SrAu₂GeSe₄ (space group #23)
functional: the study of doping limits (r²SCAN+rVV10, against HSE06's band edges)
depth of the n-type pinning level below the bottom of the conduction band: 0.852 eV

SrAu₂As₄ (space group #70)
functional: the study of doping limits (r²SCAN, against HSE06's band edges)
depth of the n-type pinning level below the bottom of the conduction band: -0.37 eV

Ca₆HfO₈ (space group #225)
functional: the study of doping limits (r²SCAN, against HSE06's band edges)
depth of the n-type pinning level below the bottom of the conduction band: 0.26 eV
p-type Fermi level limit above E_v: 1.94 eV

MgIn2GeN4 (space group I-42m)
functional: the study of doping limits (r²SCAN, against HSE06's band edges)
depth of the n-type pinning level below the bottom of the conduction band: -1.16 eV
p-type Fermi level limit above E_v: 1.32 eV